Calculated properties

HfO2/SiO2 on Si(001), O atom (bonded to 3 Hf at 1.99 to 2.19 Å; 2.8 Å from the defect's centre; 2.9 Å into the amorphous HfO2 from the SiO2/HfO2 interface nearest the channel's upper face) at an O vacancy (charge 0; 4.5 Å into the amorphous HfO2 from the SiO2/HfO2 interface nearest the channel's upper face) in a stack
functional: HSE06 ΔSCF
remark: atoms' shifts narrowly missed their lab check; one small model of the interface
O 1s chemical shift relative to the same atom in the absence of the defect: -0.07 eV

rutile TiO2, Ag at the Ti position (AgTi), charge +1, atom: O with 2 Ti at 1.95 to 2.01 Å and 1 Ag at 2.00 Å, 2.0 Å from the defect
functional: HSE06 ΔSCF on r2SCAN geometries
remark: such values missed their lab check; metastable, as the same atoms form a lower defect
O 1s core-level shift relative to the perfect crystal: 0.14 eV

InGaZnO4 (amorphous), hydroxyl's O at interstitial H (charge +1)
functional: HSE06 ΔSCF on r2SCAN geometries
remark: a learned potential made the glass; without the cell's charged background, about 0.2 eV higher per unit of positive charge; some sites aren't minima in HSE06; some sites include a lasting rearrangement of the glass
average O 1s binding energy shift of 66 sites with respect to the O average in the defect-free film: 1.41 eV
O 1s BE shift vs. the defect-free film's O mean (lowest of 66 sites): 0.42 eV
XPS binding-energy shift of O 1s from the oxygen average in the defect-free film (highest value among 66 sites): 2.41 eV
site-averaged O 1s CLS in 2-fold indium coordination (4 sites, site BE minus mean O BE in the defect-free film): 0.67 eV

amorphous Al2O3 on amorphous InGaZn4O7, O atom (bonded to 2 Al at 1.74 to 1.76 Å and 1 Zn at 1.93 Å; bonded to the added Zn; 3.1 Å into the amorphous Al2O3 from the interface) at Zn on Al's site (charge -1; 2.1 Å into the amorphous Al2O3 from the interface) in a stack
functional: PBEsol ΔSCF on HSE06 geometries
remark: atoms' shifts narrowly missed their lab check; one small model of the interface
ΔBE(O 1s) vs. the interior mean of defect-free amorphous Al2O3: -0.13 eV
O 1s ΔBE (initial-state part, ref. mean BE inside a-Al2O3 without the defect): 0.00 eV
total minus initial-state O 1s BE shift, both measured from the mean line inside the amorphous Al2O3 with the defect absent: -0.13 eV

monoclinic HfO2, Mg–Zr complex (MgHf–ZrHf), charge -2, atom: O with 1 Zr at 1.99 Å, 1 Hf at 2.07 Å and 1 Mg at 2.07 Å, 2.0 Å from the defect
functional: r2SCAN ΔSCF
remark: such values missed their lab check
O 1s core-level shift relative to the same site in the perfect crystal: -0.93 eV
O 1s BE shift referenced to the mean over O sites in the pristine host: -1.18 eV
initial-state O 1s binding-energy shift with respect to the corresponding site in the pristine crystal: -0.89 eV
screening contribution to the O 1s binding-energy shift with respect to the corresponding site in the pristine crystal: -0.04 eV

In-Ga-Zn oxide (amorphous, 2:1:3 metal atomic ratio), O atom (neighbours Zn at 2.00 Å (which has 4 O), In at 2.07 Å (4 O), Zn at 2.13 Å (4 O), In at 2.20 Å (4 O); 3.01 Å from the defect) at an O vacancy holding two H (charge 0; as two H on metals; the missing O was bonded to 4 In; nearest metals In at 2.2 Å, In at 2.3 Å, In at 2.4 Å, In at 2.8 Å and Zn at 3.0 Å)
functional: HSE06 ΔSCF on r2SCAN geometries
remark: not checked against measurements; a learned potential made the glass
O 1s core-level shift (CLS) from the mean O binding energy in the pristine film: 0.07 eV

amorphous In2O3, O atom (of a hydroxyl; neighbours In at 2.17 Å (which has 6 O), In at 2.21 Å (5 O), In at 2.38 Å (6 O); H at 0.971 Å; 0.97 Å from the defect) at interstitial H (charge +1; as a hydroxyl; nearest metals In at 2.7 Å, In at 2.7 Å, In at 2.7 Å, In at 3.2 Å and In at 3.8 Å)
functional: HSE06 ΔSCF on r2SCAN geometries
remark: a learned potential made the glass; the structure isn't a minimum in HSE06; without the cell's charged background, about 0.2 eV higher per unit of positive charge
O 1s core-level shift (CLS) from the mean O binding energy in the pristine film: 2.08 eV

SiO2/4H-SiC(1-100) interface, O atom (bonded to 2 Si at 1.60 to 1.61 Å with an angle of 155°; 5.3 Å from the defect's centre; 6.1 Å into the amorphous SiO2 from the other interface) at an O vacancy (charge +1; spin moment 1 μB; 4.6 Å into the amorphous SiO2 from the interface) in a stack
functional: HSE06 ΔSCF
remark: atoms' shifts narrowly missed their lab check; one small model of the interface; the mean of any spin-split line; atoms move off their sites
O 1s chemical shift relative to the same atom in the absence of the defect: 0.15 eV

bare Cu(100) surface, O atom (bonded to H and C, and to Cu of the surface; donating an H bond to O) of intact adsorbed acetylacetone (enol), coverage 0.99 per nm²
functional: RPBE ΔSCF on r2SCAN+rVV10 geometries
remark: not checked against measurements
core-level O 1s binding-energy shift (relative to O bonded to H and C in gaseous Hacac, after adding the adsorbate-free surface's work function): -2.05 eV

atomistic model 2 of the all-amorphous SiO2-on-InGaZnO4 stack, O atom (bonded to 1 H at 0.97 Å, 1 Ga at 1.83 Å and 1 In at 2.23 Å; bonded to the added H; 2.0 Å into the amorphous InGaZnO4 from the interface) at an O vacancy with added H (charge +3; 2.4 Å into the amorphous InGaZnO4 from the interface) in a stack
functional: PBEsol ΔSCF on HSE06 geometries
remark: atoms' shifts narrowly missed their lab check; one small model of the interface; includes a wider rearrangement of the stack; an unsure alignment; atoms move off their sites; the passivant doesn't stay bonded at the defect
ΔBE(O 1s) vs. the interior mean of defect-free amorphous InGaZnO4: 1.74 eV
O 1s ΔBE (initial-state part, ref. mean BE inside a-InGaZnO4 without the defect): 0.82 eV
total minus initial-state O 1s BE shift, both measured from the mean line inside the amorphous InGaZnO4 with the defect absent: 0.92 eV

all-amorphous HfO2-on-In3GaZn2O8 stack, O atom (bonded to 1 H at 0.97 Å, 2 Hf at 2.17 to 2.27 Å and 1 Zn at 2.22 Å; bonded to the added H; 1.2 Å into the amorphous HfO2 from the interface) at an O vacancy with added H (charge +1; 0.4 Å into the amorphous HfO2 from the interface) in a stack
functional: PBEsol ΔSCF on HSE06 geometries
remark: atoms' shifts narrowly missed their lab check; one small model of the interface; atoms move off their sites; the passivant doesn't stay bonded at the defect
ΔBE(O 1s) vs. the interior mean of defect-free amorphous HfO2: 1.27 eV
O 1s ΔBE (initial-state part, ref. mean BE inside a-HfO2 without the defect): 0.72 eV
total minus initial-state O 1s BE shift, both measured from the mean line inside the amorphous HfO2 with the defect absent: 0.55 eV

all-amorphous Al2O3-on-InGa3Zn2O8 stack, O atom (bonded to 2 Ga at 1.85 Å and 1 Zn at 1.92 Å; 2.8 Å from the defect's centre; 1.4 Å into the amorphous InGa3Zn2O8 from the interface) at interstitial O (charge -2; 0.8 Å into the amorphous InGa3Zn2O8 from the interface) in a stack
functional: HSE06 ΔSCF
remark: atoms' shifts narrowly missed their lab check; one small model of the interface; includes a wider rearrangement of the stack; atoms move off their sites
ΔBE(O 1s) vs. the interior mean of defect-free amorphous InGa3Zn2O8: -1.01 eV

In-Ga-Zn oxide (amorphous, 1:1:4 metal atomic ratio), hydroxyl's O at interstitial H (charge +1)
functional: HSE06 ΔSCF on r2SCAN geometries
remark: a learned potential made the glass; without the cell's charged background, about 0.2 eV higher per unit of positive charge; most sites include a lasting rearrangement of the glass
average O 1s binding energy shift of 23 sites with respect to the O average in the defect-free film: 1.45 eV
O 1s BE shift vs. the defect-free film's O mean (lowest of 23 sites): 0.24 eV
XPS binding-energy shift of O 1s from the oxygen average in the defect-free film (highest value among 23 sites): 2.17 eV
O 1s core-level binding energy shift relative to the O average in the defect-free film, averaged over the 4 sites bonded to 1 Ga and 2 Zn: 1.72 eV
O 1s core-level binding energy shift relative to the O average in the defect-free film, averaged over the 6 sites bonded to 1 In and 2 Zn: 1.38 eV
site-averaged O 1s CLS in 3-fold zinc coordination (5 sites, site BE minus mean O BE in the defect-free film): 1.32 eV

(OH + H)/Ge(100)-(2×1) (one pair per dimer, all OH on one side of the row), O atom (in O2; bonded to O, and to Ge of the surface; one of 2 alike) of reacted O3 (split into O (on Ge) and O2 (on Ge)), coverage 0.78 per nm²
functional: PBEsol ΔSCF on r2SCAN+rVV10 geometries
remark: not checked against measurements; other products may be lower; less sure, as electrons probably drifted into a level that the hole pulls down
ΔBE(O 1s) vs. O bonded to O in O3(g): -5.58 eV

amorphous In-Zn oxide (In:Zn = 2:1), O atom (neighbours In at 2.00 Å (which has 4 O), In at 2.08 Å (5 O), In at 2.11 Å (5 O)), defect-free, quenched sample 7
functional: HSE06 ΔSCF on r2SCAN geometries
remark: not checked against measurements; a learned potential made the glass
O 1s core-level shift (CLS) from the mean O binding energy in the pristine film: 0.06 eV

α-cristobalite SiO2(101) slab terminated by 2.4 Me3SiO and 2.4 OH groups per nm² of surface, O atom (in a molecule with no bond to the surface; bonded to C; accepting an H bond from O) of intact adsorbed tBuCOOH, coverage 0.61 per nm²
functional: PBEsol ΔSCF on r2SCAN+rVV10 geometries
remark: not checked against measurements; one of several forms of this termination; at best metastable, as a reacted form is lower
core-level O 1s binding-energy shift (relative to O bonded to C in gaseous tBuCOOH): -0.96 eV

a-GaZnO (Ga:Zn = 1:5), O atom (of a hydroxyl; neighbours Zn at 2.03 Å (which has 4 O), Zn at 2.07 Å (5 O), Zn at 2.24 Å (4 O); H at 0.993 Å; 0.99 Å from the defect) at interstitial H (charge -1; as a hydroxyl; nearest metals Zn at 2.2 Å, Zn at 2.3 Å, Zn at 2.3 Å, Zn at 2.4 Å and Zn at 2.5 Å)
functional: HSE06 ΔSCF on r2SCAN geometries
remark: a learned potential made the glass; it may ionize in a larger cell; metals trap two of the electrons, and in HSE06 such forms are almost never as stable as charge +1; without the cell's charged background, about 0.2 eV higher per unit of positive charge
O 1s core-level shift (CLS) from the mean O binding energy in the pristine film: 0.72 eV

In-Ga-Zn oxide (amorphous, 2:1:1 metal atomic ratio), hydroxyl's O at interstitial H (charge +1)
functional: LAK ΔSCF on r2SCAN geometries
remark: a learned potential made the glass; without the cell's charged background, about 0.2 eV higher per unit of positive charge; some sites aren't minima in HSE06; some sites include a lasting rearrangement of the glass
O 1s core-level binding energy shift relative to the O average in the defect-free film, averaged over the 3 sites bonded to 1 In and 2 Zn: 1.61 eV

amorphous Ga-Zn oxide (Ga:Zn = 1:2), O atom (neighbours Ga at 1.84 Å (which has 4 O), Zn at 1.92 Å (4 O), Zn at 2.15 Å (4 O), Zn at 2.32 Å (4 O); 2.53 Å from the defect) at an O vacancy holding one H (charge +1; as H on metal; the missing O was bonded to 4 Zn; nearest metals Zn at 1.7 Å, Zn at 2.0 Å, Zn at 2.2 Å, Zn at 2.7 Å and Zn at 3.2 Å)
functional: r2SCAN ΔSCF
remark: not checked against measurements; a learned potential made the glass; without the cell's charged background, about 0.2 eV higher per unit of positive charge
O 1s core-level shift (CLS) from the mean O binding energy in the pristine film: -0.15 eV

cubic Sc2O3, Zr at the Sc position (ZrSc), charge -1, on the Sc site with 6 O at 2.08 to 2.16 Å, atom: O with 3 Sc at 2.08 to 2.16 Å and 1 Zr at 2.35 Å, 2.4 Å from the defect
functional: PBEsol ΔSCF on r2SCAN geometries
remark: such values missed their lab check
O 1s core-level shift relative to the perfect crystal: -0.34 eV

a-InGaO (In:Ga = 1:2), O atom (of a hydroxyl; neighbours Ga at 1.89 Å (which has 5 O), Ga at 1.94 Å (4 O); H at 0.984 Å; 0.98 Å from the defect) at an O vacancy holding two H (charge +2; as one H on metal and a hydroxyl; the missing O was bonded to 3 Ga; nearest metals Ga at 2.0 Å, Ga at 2.1 Å, Ga at 2.3 Å, Ga at 2.8 Å and Ga at 3.1 Å)
functional: r2SCAN ΔSCF
remark: a learned potential made the glass; without the cell's charged background, about 0.2 eV higher per unit of positive charge
O 1s core-level shift (CLS) from the mean O binding energy in the pristine film: 1.50 eV

a-GaZnO (Ga:Zn = 2:1), O atom (neighbours Ga at 1.89 Å (which has 4 O), Zn at 1.91 Å (3 O), Ga at 2.03 Å (3 O); 2.69 Å from the defect) at an O vacancy (charge 0; the missing O was bonded to 2 Ga and 1 Zn; nearest metals Ga at 1.5 Å, Ga at 1.7 Å, Zn at 2.6 Å, Zn at 3.2 Å and Ga at 3.6 Å)
functional: r2SCAN ΔSCF
remark: not checked against measurements; a learned potential made the glass
O 1s core-level shift (CLS) from the mean O binding energy in the pristine film: 0.25 eV

amorphous Ta2O5 with 4.7 OH groups/nm², O atom (in C4H13N2OTi; bonded to H and Ti; donating an H bond to O) of the adsorbed product of the step O-Ti(NMe2)3* + H2O → O-Ti(NMe2)2(OH)* + HNMe2 (earlier: Ti(NMe2)4 binds at O-H and loses NMe2 as HNMe2), coverage 0.79 per nm²
functional: PBEsol ΔSCF on r2SCAN+rVV10 geometries
remark: not checked against measurements; one small patch, and a learned potential made the glass; the surface is metastable, as it has a lower form; the product may have lower forms
ΔBE(O 1s) vs. gas-phase H2O (reference O bonded to 2 H): -4.18 eV

all-amorphous HfO2-on-Al2O3 stack, O atom (bonded to 3 Al at 1.79 to 1.89 Å; 7.6 Å from the defect's centre; 2.8 Å into the amorphous Al2O3 from the interface) at interstitial H (charge -1; 2.3 Å into the amorphous HfO2 from the interface) in a stack
functional: r2SCAN ΔSCF on HSE06 geometries
remark: atoms' shifts narrowly missed their lab check; one small model of the interface
O 1s chemical shift relative to the same atom in the absence of the defect: -0.12 eV

In-Ga-Zn oxide (amorphous, 3:2:1 metal atomic ratio), O atom (neighbours Ga at 1.88 Å (which has 4 O), Ga at 1.90 Å (5 O), In at 2.41 Å (6 O), In at 2.43 Å (5 O); 2.47 Å from the defect) at interstitial H (charge -1; as H on metal; nearest metals In at 1.8 Å, Ga at 1.9 Å, Ga at 2.3 Å, In at 2.6 Å and Ga at 3.7 Å)
functional: r2SCAN ΔSCF
remark: not checked against measurements; a learned potential made the glass; usually not the lowest form at this charge; includes a lasting rearrangement of the glass; without the cell's charged background, about 0.2 eV higher per unit of positive charge
O 1s core-level shift (CLS) from the mean O binding energy in the pristine film: 0.17 eV

cubic MgO [Fm-3m], Pd at the Mg position (PdMg), charge +2, atom: O with 1 Pd at 2.03 Å and 5 Mg at 2.14 to 2.25 Å, 2.0 Å from the defect
functional: r2SCAN ΔSCF
remark: such values missed their lab check; less sure, as charge may have moved towards the hole
O 1s core-level shift relative to the perfect crystal: 1.44 eV
final-state term of the O 1s CLS (referenced to the defect-free bulk): -0.79 eV

bare W(110) surface, O atom (bonded to H and S) of intact adsorbed MeSO3H, coverage 0.88 per nm²
functional: r2SCAN ΔSCF on r2SCAN+rVV10 geometries
remark: not checked against measurements; at best metastable, as a reacted form is lower
core-level O 1s binding-energy shift (relative to O bonded to H and S in gaseous MeSO3H, after adding the adsorbate-free surface's work function): -2.17 eV
initial-state part of the O 1s shift (relative to O bonded to H and S in gaseous MeSO3H, after adding the adsorbate-free surface's work function): 0.77 eV
final-state (screening) part of the O 1s shift (relative to O bonded to H and S in gaseous MeSO3H, after adding the adsorbate-free surface's work function): -2.94 eV

all-amorphous Al2O3-on-InGaZnO4 stack, O atom (bonded to 3 Al at 1.77 to 1.98 Å; 2.1 Å from the defect's centre; 4.7 Å into the amorphous Al2O3 from the interface) at an O vacancy (charge +2; 4.3 Å into the amorphous Al2O3 from the interface) in a stack
functional: PBEsol ΔSCF on HSE06 geometries
remark: atoms' shifts narrowly missed their lab check; one small model of the interface; includes a wider rearrangement of the stack
ΔBE(O 1s) vs. the interior mean of defect-free amorphous Al2O3: 0.34 eV
O 1s ΔBE (initial-state part, ref. mean BE inside a-Al2O3 without the defect): 0.45 eV
total minus initial-state O 1s BE shift, both measured from the mean line inside the amorphous Al2O3 with the defect absent: -0.11 eV

clean (0001) surface of hexagonal La2O3, surface O atom (bonded to H and 3 La; donating an H bond to Br; 0.4 Å above the adsorbate-free surface's top heavy atom) beside reacted HBr (split into Br (on La) and H (on O)), coverage 0.83 per nm²
functional: PBEsol ΔSCF on r2SCAN+rVV10 geometries
remark: its lab check passed, but had no case like this; the substrate's O line converged slowly; other products may be lower; a little less sure, as it converged slowly
EB(O 1s) − EB(substrate O 1s): 2.26 eV

fluorinated rutile-type SnO2(110) with 4.7 F/nm² in on-top sites and 4.7 F/nm² in bridge sites, O atom (in Cl2MoO2; bonded to Mo, and to Sn of the surface) of reacted MoO2Cl2 (turned into Cl2FMoO2 (with F from the slab, on F and Sn)), coverage 0.78 per nm²
functional: r2SCAN ΔSCF on r2SCAN+rVV10 geometries
remark: not checked against measurements; other products may be lower
ΔBE(O 1s) vs. O bonded to Mo in MoO2Cl2(g): -1.25 eV
O 1s BE shift, initial-state part (reference: O bonded to Mo in gas-phase MoO2Cl2): 0.07 eV
electronic relaxation part of the oxygen 1s XPS shift, referenced to O attached to Mo in MoO2Cl2 vapour: -1.32 eV

a-InGaO (In:Ga = 1:5), O atom (of a hydroxyl; neighbours Ga at 1.95 Å (which has 4 O), In at 2.23 Å (6 O); H at 0.982 Å; 0.98 Å from the defect) at an O vacancy holding two H (charge +2; as one H on metal and a hydroxyl; the missing O was bonded to 1 In and 2 Ga; nearest metals Ga at 1.8 Å, Ga at 1.9 Å, In at 2.3 Å, Ga at 3.1 Å and Ga at 3.3 Å)
functional: HSE06 ΔSCF on r2SCAN geometries
remark: a learned potential made the glass; without the cell's charged background, about 0.2 eV higher per unit of positive charge
O 1s core-level shift (CLS) from the mean O binding energy in the pristine film: 1.17 eV

monoclinic ZrO2 [P21/c], C on O's site next to La on Zr's site, charge -1, on the O site with 4 Zr at 2.15 to 2.27 Å, atom: O with 2 Zr at 1.99 to 2.10 Å and 1 La at 2.32 Å, 2.3 Å from the defect
functional: HSE06 ΔSCF on r2SCAN geometries
remark: such values missed their lab check
O 1s core-level shift relative to the same site in the perfect crystal: -0.63 eV
O 1s BE shift referenced to the mean over O sites in the pristine host: -0.88 eV